DFT results

## ordered Ge0.25Sn0.375Si0.375 (space group No. 160)
GFN1-xTB (tight binding) results
mean atomic volume: 26 Å³ per atom

## Ti2Zr (space group No. 187), (11-20)-oriented surface, slab thickness = 11.7 Å
PBEsol results
surface energy per unit area: 2.0 J m-2